## BiF3 (space group P63/mmc), at 2.5 gigapascals
r2SCANh results
calculated Eg: 6.8 eV

## EuCo4P3 (space group P4/mmm), (001)-plane biaxial strain: +2%
DFT-HSE06 results
calculated Eg: 0.0 eV

## Cs2CuRhF6 (space group Fm-3m)
DFT-HSE06 results
calculated Eg: 2.5 eV

## PtCo3Al (space group Imm2), in the unit cell of PtCu3Al
HISS results
calculated Eg: 0.0 eV

## Y6SiGe5 (space group C2), in the unit cell of Zr6SiGe5
DFT-PBEsol results
calculated Eg: 0.0 eV

## Y2SnTe4 (space group P1), P1 configuration
PBE0 results
calculated Eg: 1.7 eV

## HfTi5Sn4 (space group P4/m), (001)-plane biaxial strain: +0.75%
DFT-PBEsol results
calculated Eg: 0.0 eV

## ZrPtS4 (space group P-1)
TASK results
calculated Eg: 1.6 eV

## NbIrAgAl (space group P42/mmc), in the unit cell of NbIrCuAl
SCAN results
calculated Eg: 0.0 eV

## ZrAu2Al (space group P63/mmc), (0001)-plane biaxial strain: -2.4%
DFT-HSE06 results
calculated Eg: 0.0 eV

## TiSnPtS6 (space group R3)
TASK results
calculated Eg: 1.1 eV

## Cu2CdGeS2Te2 (space group Fmm2), -0.75% axial strain in the [001] direction
DFT-HSE06 results
calculated Eg: 0.9 eV

## AgAlSe2O8 (space group C2/m), at 6 gigapascals
DFT-HSE06 results
calculated Eg: 3.8 eV

## ZnIn2S2TeSe (space group P1)
DFT-HSE06 results
calculated Eg: 1.9 eV

## LiCN (space group Pnma), shear strain of +3.6% between the [001] and [010] directions
DFT-HSE06 results
calculated Eg: 7.4 eV

## LaCe2Sn3Bi6 (space group C2/m)
GAM results
calculated Eg: 0.0 eV